Formula	Space group	Case	Method	D(E) averaged from about 0.2 eV below to about 0.2 eV above E<sub>F</sub> [states/eV per atom]	Direction-averaged Drude plasma frequency [eV]	Intraband plasma frequency ω<sub>p</sub> (E ∥ ab) [eV]	Drude ħω_p (c-axis component) [eV]	⟨ρλ⟩ (orientational average) [10⁻¹⁶ Ω m²]	Product of resistivity and electron mean free path in the ab plane [10⁻¹⁶ Ω m²]
BaPt<sub>2</sub>Ga<sub>2</sub>	I4/mmm	lattice fixed to that of BaAu<sub>2</sub>Ga<sub>2</sub>	r2SCAN	0.520	5.218	5.966	3.241	13.02	9.985